Compound, Space group, System, Functional, Computed band gap [eV]
YAl, Cmcm, "(001) surface, 4.4 Å film", rev-vdW-DF2, 0.00